Within r²SCAN, cleavage on the (10-11) plane of SiC [P63mc] (4H polytype, cut between atomic planes 0.48 Å apart, with Si outermost on one side and C on the other) is found to have an unrelaxed separation energy at an opening displacement of 1.4 Å of 6.889 J/m2, an unrelaxed separation energy at an opening displacement of 1.9 Å of 7.808 J/m2, an unrelaxed separation energy at an opening displacement of 2.6 Å of 8.127 J/m2 and an unrelaxed separation energy at an opening displacement of 3.6 Å of 8.237 J/m2. gaseous CuH2 (name: copper dihydride) was studied in ωB97X-D3(BJ), where its zero point energy (ZPE) equals 0.257 eV. Within r²SCAN + Landauer transport, the Σ51 (551)[1-10] symmetric tilt grain boundary in fcc Cu (remark: this method missed its lab check) is found to have a RA product of 0.123 fΩ m², a 1 − T̄ (T̄ = mean electron transmission probability) of 12.6 % and an area-normalised Landauer conductance, G/A of 1.020 ×10¹⁵ S/m². Within ωB97X-D3(BJ), gaseous SiMe(OSiH3) (name: methyl(siloxo)silicon) is found to have a zero point energy (ZPE) of 1.796 eV. A Cl atom (bonded to Si of the surface) of reacted ZrCl4 (split into Cl3FZr (with F from the slab, on F) and Cl (on Si)) on Si(100)-(2×1):F with F–Si–Si–F dimers (coverage = 0.85/nm2) was studied in r²SCAN ΔSCF on r²SCAN+rVV10 geometries (remark: its lab check passed, but had no case like this; other products may be lower), where its EB(Cl 2p3/2) (adsorbate-free surface E_vac = 0, calibrated to one experimental line) equals 205.09 eV. wurtzite-type ZnO with magnesium substituted on 50% of the cation sites ((0001) film, biaxial strain ε = +2%, one quasi-random cation arrangement in a Zn24Mg24O48 cell) was studied in r²SCAN+rVV10, where its average Bader charge of Zn equals 1.27 e, its average Bader charge of Mg equals 1.74 e and its average Bader charge of O equals -1.50 e. Tricarbonyl(trimethylenemethane)ruthenium adsorbed on a full inhibitor layer of pivalic acid (bound by tBuCOOH → C5H9O2* + ½ H2; 3.9 per nm²), less one molecule per cell, on clean (100) surface of TiN (in-plane cell area 1.78 nm², pressure of the gas 10 Pa) was studied in transition-state theory on rev-vdW-DF2//r²SCAN+rVV10 (remark: not checked against measurements; with estimated vibrations), where its log10 of the equilibrium fractional coverage by the intact molecule at 250 °C, ignoring reactions equals -11.3. A C(Si)-N(O) pair in quartz (silica) [P3_221, trigonal] (charge state 0, C1 symmetry) was studied in RPBE at r²SCAN's lattice, where its average C–O bond length over 3 bonds to the defect C equals 1.417 angstrom and its d(N–C) at the defect equals 1.427 angstrom. the surface reaction N2(ad) → 2 N(ad) on Ru(0001) with coadsorbed NH (9.8 nm⁻²) (surface cell area 1.02 nm²) was studied in harmonic transition-state theory on optB88-vdW//rev-vdW-DF2 (remark: the same calculation in rev-vdW-DF2 missed its lab check on clean surfaces' barriers; the layer rearranges into a higher form than its reference, and a lower one may exist; the barrier may be too high, as the path starts above the reactants' lowest state), where its decadic logarithm of the forward rate coefficient in s⁻¹ at 200 °C equals -15.0, its decadic logarithm of the forward rate coefficient in s⁻¹ at 300 °C equals -10.3 and its decadic logarithm of the forward rate coefficient in s⁻¹ at 400 °C equals -7.0. Within HSE06-D3(BJ)//r²SCAN+rVV10, the reaction Ca* + TiCl4(g) → [1 Ti in Ca's place, with 2 Cl adsorbed]* + CaCl2(g) at a top Ca atom (originally bonded to 5 O) on adsorbate-free CaO(100) (1.37 nm² surface cell) (remark: not checked against measurements) is found to have a calculated reaction energy of the conversion reaction of -2.48 eV. Within rev-vdW-DF2//r²SCAN+rVV10, the reaction SiH2Cl2(g) → SiH2Cl* + Cl* (dissociative adsorption) at two bonded surface atoms (bare Ge and bare Ge) on H/Si(110) surface, H-covered everywhere but the reaction site (1.25 nm² surface cell) (remark: not checked against measurements) is found to have an adsorption energy before reaction (negative if bound) of -0.35 eV and a product energy referenced to the separated reactants of -1.38 eV. The reaction Mo(CO)6 → Mo(CO)5* + CO at a full inhibitor layer of methanesulfonic acid (bound by MeSO3H + NH2* → CH3SO3* + NH3; 3.4 per nm²), less one molecule per cell, on a-Si3N4 surface bearing 4.3 NH2 groups and 4.3 NH groups per nm² (in-plane cell area 1.16 nm², pressure of the gas 10 Pa) was studied in transition-state theory on r²SCAN+rVV10 (remark: not checked against measurements; its edge-sharing tetrahedra may be unusually reactive; one patch of a glass that a learned potential made; the slab has a lower form; with estimated vibrations), where its base-10 logarithm of the per-site net rate in s⁻¹ at 150 °C, assuming no competing reactions equals -11.1, its base-10 logarithm of the per-site net rate in s⁻¹ at 250 °C, assuming no competing reactions equals -9.0 and its base-10 logarithm of the per-site net rate in s⁻¹ at 350 °C, assuming no competing reactions equals -7.6. Within ωB97M-V/SMD//B3LYP-D4, the second intermediate in the aqueous cleavage of the Ge-Sn bond of GeF3-SnH3 (a cluster model of GeSn) by HF (3 further explicit waters, etchant at 1 mol/L, associative path; at this point: adduct) is found to have a WBI of the Ge–Sn bond to the leaving group of 0.87, an IAO charge on the central Ge atom of 1.38 e, a leaving-tin IAO charge of 0.51 e and a Wiberg bond index (WBI) for the new Ge-O bond of 0.33. An unsupported nanowire of diameter 1.26 nm with its axis along [110], made of tungsten disilicide (WSi2) [I4/mmm, tetragonal] (wire stoichiometry W14Si28, 42-atom 1D unit cell, axial current, 300 K, resolved by projection on spheres around the atoms) was studied in r²SCAN (remark: magnetic here, unlike the bulk, perhaps spuriously; functionals differ widely on its moments; its moments gain little, and may vanish with more k-points; the k-mesh may miscount a channel), where its fraction of the ballistic conductance carried by undercoordinated atoms equals 81.0 %. HF2⁻-induced splitting of GeH2(SiH3)-OH (SiGe model cluster) at its Ge–O bond under aqueous conditions (3 added explicit waters, c(etchant) = 1 mol/L, along the associative path) was studied in ωB97M-V/SMD//B3LYP-D4 (remark: this method missed its lab check; no saddle was found, so a constrained structure stands in for it), where its electronic energy of TS1 (Ge–F bond formation) relative to the isolated reactants equals -3.9 kJ mol⁻¹ and its electronic energy of the third transition state (Ge–O bond breaking) with respect to the separated reactants equals -30.0 kJ mol⁻¹. Within RPBE, diffusion of the Mo self-interstitial along the coincidence interface of tetragonal MoSi2(110) with TiN(001) (6:12 heterointerface supercell, azimuthal angle 1.7°, misfit strain of 2.7% and -3.8% accommodated in TiN) (remark: the same calculation in r2SCAN missed its lab check; an idealized interface; the defect's lowest form includes an antisite, and might come apart) is found to have a segregation energy relative to the same defect in bulk MoSi2 (negative = favourable) of -6.35 eV.